Simulation summary

Compound	Symmetry	Case	Theory	Hole mass (harmonic mean over directions) [m_e]
orthorhombic C2HBr5	Pnma, No. 62	external pressure of 1.5 GPa	rVV10	1.848